{"formula": "LiMgCdIn", "sg": "F-43m", "xc": "DFT (r2SCAN)", "density ρ [g/cm^3]": 5.24, "atomisation energy per atom [eV per atom]": 1.90, "DOS(EF) [per eV per atom]": 0.293}
{"formula": "Be1 Ca1 Ge1", "sg": "No. 129", "xc": "DFT (r2SCAN)", "density ρ [g/cm^3]": 3.62, "E_compound − E_competing phases [meV/atom]": 61, "DOS(EF) [per eV per atom]": 0.10}
{"formula": "Au2 Br1 Cl1", "sg": "No. 59", "xc": "r2SCAN+rVV10", "density ρ [g/cm^3]": 8.19, "E_compound − E_competing phases [meV/atom]": 80, "atomisation energy per atom [eV per atom]": 2.74}
{"formula": "Al1 Ga1", "sg": "No. 123", "xc": "DFT (r2SCAN)", "density ρ [g/cm^3]": 4.86, "E_compound − E_competing phases [meV/atom]": 101, "atomisation energy per atom [eV per atom]": 3.12, "DOS(EF) [per eV per atom]": 0.38}
{"formula": "Os1 Zr5", "sg": "No. 59", "xc": "r2SCAN+rVV10", "density ρ [g/cm^3]": 8.52, "E_compound − E_competing phases [meV/atom]": 39, "atomisation energy per atom [eV per atom]": 6.58, "DOS(EF) [per eV per atom]": 1.03}
{"formula": "Cu1 Ho1 S2", "sg": "No. 62", "xc": "r2SCAN+rVV10", "density ρ [g/cm^3]": 6.05, "E_compound − E_competing phases [meV/atom]": 15}
{"formula": "Al1 As3 K2 Zn2", "sg": "No. 156", "xc": "DFT (r2SCAN)", "density ρ [g/cm^3]": 3.86, "atomisation energy per atom [eV per atom]": 2.72}
{"formula": "As8 La4 Zn3", "sg": "No. 111", "xc": "r2SCAN+rVV10", "density ρ [g/cm^3]": 6.58, "E_compound − E_competing phases [meV/atom]": 21, "atomisation energy per atom [eV per atom]": 4.17, "DOS(EF) [per eV per atom]": 0.16}